DFT results

rhombohedral tin bismuth telluride SnBi2Te4 in R-3m by DFT (LDA) → enthalpy of formation -0.22 eV/atom; vs experiment: formation enthalpy -170.5 kJ/mol (298 K, EMF)